First-principles data

1. W/o-Hf0.5Zr0.5O2/W stack in short circuit ((001)-oriented Pca2_1 film, (110)-oriented metal), 8 cation planes thick, ordered alloy, bcc W strained to fit the film, abrupt single-domain model, polarization counted from cubic fluorite, with Ta in place of all the outermost cations and 1/2 O added for each outermost cation at its top interface, polarized away from the top interface, at the interface that the polarization points toward: r2SCAN+rVV10 (remark: not checked against measurements) surface density of contacts between the film's Hf and the electrode's W 15.1 per nm², length of the shortest contact between hafnium in the film and tungsten in the electrode 2.86 Å, mean interfacial bond length between film Hf and electrode W 3.31 Å